Simulation summary

Q: What does LDA give for Mo2SeTe3 (Cm)?
A: The calculated E_g (direct) is 0.993 eV.

Task: estimate the AM05 result for Hf2Zr2SiC2 (Cmcm) (remark: doubtful: it includes the strain energy of another functional's geometry).
Answer: formation energy referenced to the Cmcm phases of Zr₄SiC₂ and Hf₄SiC₂ 19.61 meV per atom

Task: estimate the HSE06+D3(BJ) result for Pb substituting for Sb (3-fold site) in stibnite S₃Sb₂ (Pnma) (substituted fraction x = 1/16) (remark: doubtful: it includes the strain energy of another functional's geometry).
Answer: energy of substitution 0.4 eV

Task: estimate the SCAN result for Au₂GeO₃ (Cc) (remark: doubtful: it includes the strain energy of another functional's geometry).
Answer: formation enthalpy -0.7 eV per atom